Calculated properties

formula & space group & theory & result \\
\hline
La6AuSn2 & P-62m & DFT (r2SCAN) & states at Fermi level with spin-orbit coupling 0.71 per eV per atom \\
V3WMo3 & P21/m & DFT (r2SCAN) & states at Fermi level with spin-orbit coupling 0.57 per eV per atom \\
WRu2Pt4 & C2/m & DFT (r2SCAN) & states at Fermi level with spin-orbit coupling 0.96 per eV per atom; cohesive energy with spin-orbit coupling 5.89 eV/atom \\
Ba2YbInSe5 & Cmc21 & r2SCAN+rVV10 & states at Fermi level with spin-orbit coupling 0.52 per eV per atom \\
HfVPt6 & P4/mmm & DFT (r2SCAN) & states at Fermi level with spin-orbit coupling 0.48 per eV per atom; cohesive energy with spin-orbit coupling 5.99 eV/atom \\
Am2O2At & C2/m & DFT (r2SCAN) & states at Fermi level with spin-orbit coupling 0.94 per eV per atom \\
TaV2Mo2 & R-3m & DFT (r2SCAN) & states at Fermi level with spin-orbit coupling 0.79 per eV per atom \\
Ca2MgAu3Al4 & P-4m2 & DFT (r2SCAN) & states at Fermi level with spin-orbit coupling 0.46 per eV per atom \\
CoRh2Pt & I-4m2 & DFT (r2SCAN) & states at Fermi level with spin-orbit coupling 0.98 per eV per atom; cohesive energy with spin-orbit coupling 5.11 eV/atom \\
HfPd6Zn & P4/mmm & DFT (r2SCAN) & states at Fermi level with spin-orbit coupling 0.62 per eV per atom \\
Sr2BiF8 & Immm & DFT (r2SCAN) & states at Fermi level with spin-orbit coupling 0.26 per eV per atom \\
NbW5Mo6 & Immm & DFT (r2SCAN) & states at Fermi level with spin-orbit coupling 0.43 per eV per atom \\
LaPd5Au2 & I4/mmm & DFT (r2SCAN) & states at Fermi level with spin-orbit coupling 0.27 per eV per atom \\
Hf6WSb2 & P-62m & DFT (r2SCAN) & states at Fermi level with spin-orbit coupling 0.62 per eV per atom \\
Hf2PdZn6 & P-3m1 & DFT (r2SCAN) & states at Fermi level with spin-orbit coupling 0.52 per eV per atom \\
ZrIr6Al5 & Cmmm & DFT (r2SCAN) & states at Fermi level with spin-orbit coupling 0.25 per eV per atom; cohesive energy with spin-orbit coupling 6.12 eV/atom \\
ScHf3 & P63/mmc & DFT (r2SCAN) & states at Fermi level with spin-orbit coupling 0.61 per eV per atom; cohesive energy with spin-orbit coupling 5.51 eV/atom \\
Ta3NbW4 & Pmmm & DFT (r2SCAN) & states at Fermi level with spin-orbit coupling 0.78 per eV per atom; cohesive energy with spin-orbit coupling 7.49 eV/atom \\
Pd6AuAl2 & C2/m & DFT (r2SCAN) & states at Fermi level with spin-orbit coupling 0.34 per eV per atom \\
Sr2Au2Al & Fdd2 & DFT (r2SCAN) & states at Fermi level with spin-orbit coupling 0.65 per eV per atom \\
MgTi2Ir5B2 & P4/mbm & DFT (r2SCAN) & states at Fermi level with spin-orbit coupling 0.19 per eV per atom; cohesive energy with spin-orbit coupling 6.24 eV/atom \\
Pt2PdSn & P4/mmm & DFT (r2SCAN) & states at Fermi level with spin-orbit coupling 0.23 per eV per atom \\
Ta3VO8 & Cm & r2SCAN+U & states at Fermi level with spin-orbit coupling 0.11 per eV per atom \\
Ag5Au & P-62m & DFT (r2SCAN) & states at Fermi level with spin-orbit coupling 0.27 per eV per atom \\